[GGA-PBEsol] Rb4IrO4 in I4/m, neutral O interstitial, 36-atom cell (remark: not the ground state): total spin moment m_s of the cell = 12 Bohr magnetons, maximum local spin moment = 1.290 Bohr magnetons